an excess fluorine atom in a-Ti35Si22N43 (ensemble average over cells, no zero-point contribution) was studied in PBEsol on rescaled r²SCAN geometries (remark: not checked against measurements; the glass itself settled at a site, which makes this unsure; a learned potential made the glass), where its ΔE_sol per atom from F2(g) at the lowest-energy site equals -4.12 eV.
Within binary-encounter-Bethe (BEB) theory on Hartree-Fock orbitals with an ωB97M-V threshold, gaseous SiH3(NMe2) (name: (dimethylamino)silane) (remark: not checked against measurements) is found to have an electron-impact ionization rate constant (Maxwellian EEDF, Te = 2 eV) of 3.5e-16 m³/s, an electron-impact ionization rate constant (Maxwellian EEDF, Te = 3 eV) of 2.5e-15 m³/s, an electron-impact ionization rate constant (Maxwellian EEDF, Te = 5 eV) of 1.6e-14 m³/s and an electron-impact ionization rate constant (Maxwellian EEDF, Te = 10 eV) of 8.2e-14 m³/s.
Pt_{i} in Ti2N [P4_2/mnm, No. 136] was studied in RPBE on r²SCAN geometries (remark: not checked against measurements), where its impurity formation energy of Pt with μ_Pt = E_bulk(Pt) equals 3.52 eV.
an O2_i molecule in a-In-Ga-Zn-O at an In:Ga:Zn atomic ratio of 5:1:3 (site beside a cavity, triplet O2 when q = 0, no metal–O bond at either end) was studied in DFT-HSE06 (remark: a learned potential made the glass; not checked against measurements, and a related check on crystals missed; one site in one model; includes a lasting rearrangement of the glass), where its trap depth Ec − Et (0/2−) equals 0.14 eV and its trap depth Ec − Et (−/2−) equals -0.12 eV.
ZrIr [Cmcm, No. 63] (at the r2SCAN equilibrium geometry, lattice constants ordered a < c < b) was studied in r²SCAN + SOC, where its ρ₀λ product along a (constant mean free path approximation) equals 9.89 ×10⁻¹⁶ Ω m², its b-axis ρ₀λ figure of merit in the constant-mean-free-path approximation equals 54.0 ×10⁻¹⁶ Ω m², its c-axis ρ₀λ figure of merit in the constant-mean-free-path approximation equals 22.1 ×10⁻¹⁶ Ω m² and its resistivity × mean free path (constant MFP, based on direction-averaged conductivity) equals 18.2 ×10⁻¹⁶ Ω m².
[W(OH)3(H2O)3]+ in water (distorted octahedral, triplet) was studied in B3LYP-D4/C-PCM with no outer waters, where its O–H distance for the bond involving the most positive hydrogen atom equals 0.974 Å, its zero-point vibrational energy equals 299.5 kJ/mol and its CN(W) equals 6.
Within LAK ΔSCF on r²SCAN geometries, a Zn atom (neighbours O at 1.88, 1.88 and 2.01 Å; nearest metal Zn at 2.91 Å; 1.94 Å from the defect) at an O vacancy (charge +2; the missing O was bonded to 1 Ga and 2 Zn; nearest metals Zn at 1.9 Å, Zn at 2.1 Å, Ga at 2.6 Å, Ga at 3.1 Å and Zn at 3.2 Å) in amorphous 1:1:2 indium-gallium-zinc oxide (remark: not checked against measurements; a learned potential made the glass; without the cell's charged background, about 0.2 eV higher per unit of positive charge) is found to have a Zn 2p binding energy relative to the average for zinc in the defect-free film of 0.60 eV.
The reaction Li* + F* + HCl(g) → Li vacancy + LiCl(g) + HF(g) at a top Li atom (originally bonded to 5 F) on (100) LiF (simulation cell with a 1.18 nm² cross-section parallel to the surface) was studied in r²SCAN+rVV10 (remark: this method missed its lab check on which materials etch), where its energy of the overall reaction per atom removed equals 3.79 eV.
Within DFT-PBEsol, the band of the bend of SiH bonded to three Si (the higher in wavenumber of 2 such; one mode per cell) at the reacting site before the step SiH3CH3(g) → SiH2CH3* + H* (at two bonded surface atoms (bare Si and bare Si)) on Si(110) covered with hydrogen except at the reacting site (cell covering 1.3 square nanometres) is found to have a band position (harmonic approximation) of 610 1/cm.
Within DFT-r2SCAN, an In atom (bonded to 4 O; 3.68 Å from the defect) at interstitial H (charge -1; as H on metal; nearest metals In at 1.8 Å, In at 1.9 Å, Ga at 3.1 Å, Ga at 3.3 Å and In at 3.3 Å) in amorphous 10:1:1 indium-gallium-zinc oxide (remark: such values missed their lab check, which had only other elements; a learned potential made the glass; usually not the lowest form at this charge; includes a lasting rearrangement of the glass) is found to have a C_Q(¹¹⁵In) of 161 MHz and a quadrupole asymmetry parameter η of 0.61.
A Zn atom (bonded to 4 O; 3.42 Å from the defect) at an O vacancy holding one H (charge +1; as H on metal; the missing O was bonded to 2 In and 1 Zn; nearest metals In at 2.1 Å, In at 2.1 Å, Zn at 2.3 Å, Ga at 2.9 Å and Zn at 3.1 Å) in glassy InGaZnO4 was studied in LAK on r²SCAN geometries (remark: such values missed their lab check; a learned potential made the glass; the structure isn't a minimum in HSE06), where its C_Q(⁶⁷Zn) equals 17.5 MHz.
Cu_{i} in ferroelectric orthorhombic HfO2 was studied in DFT-r2SCAN (remark: this charge state isn't settled), where its Bader charge of the Cu atom in charge state -3 equals -0.08 e.
Ir(CH2CHCH2)2(CH2CHCH)* decomposition to Ir(CH2CHCH2)2* + CH2CHCH* on an Si-terminated IrSi(011) slab with axes labelled so that b < a < c was studied in r²SCAN+rVV10//rev-vdW-DF2 (remark: the same calculation in rev-vdW-DF2 missed its lab check), where its activation energy from the adsorbed reactant equals 0.82 eV.
F_{i} in α-Al2O3 (in the q = -1 charge state) was studied in HSE06 (partly with r²SCAN force constants) + T-matrix (remark: not checked against measurements; the defect's scattering is probably a little low; a weak resonance can come from the cell's size), where its resonance frequency for phonon scattering equals 5.3 THz.
Ta_{Al} in cubic AlP (defect conc. 1E20/cm³, zero charge, 2 unpaired e⁻) was studied in PBEsol (partly with r²SCAN force constants) + T-matrix and Boltzmann transport (remark: the same calculation in r2SCAN missed its lab check; leaves out scattering by the defect's spin or reorientation), where its mean inverse phonon lifetime at 1 THz from the defect mass difference alone equals 2.1 ns⁻¹, its mean inverse phonon lifetime at 1.5 THz from the defect mass difference alone equals 29 ns⁻¹, its mean inverse phonon lifetime at 2 THz from the defect mass difference alone equals 430 ns⁻¹, its mean inverse phonon lifetime at 3 THz from the defect mass difference alone equals 70 ns⁻¹, its mean inverse phonon lifetime at 4 THz from the defect mass difference alone equals 48 ns⁻¹ and its mean inverse phonon lifetime at 6 THz from the defect mass difference alone equals 46 ns⁻¹.
O2 adsorbed on β-Si3N4(0001) with 6.0 NH2 and 6.0 NH per nm² (coverage 0.67 per nm², intact) was studied in r²SCAN+rVV10, where its sum of the net atomic Bader charges over the adsorbate equals -0.02 e, its adsorption-induced change in vacuum level, ΔE_vac equals 0.03 eV and its absolute net spin population of the adsorbate from Hirshfeld analysis equals 1.98 μ_B.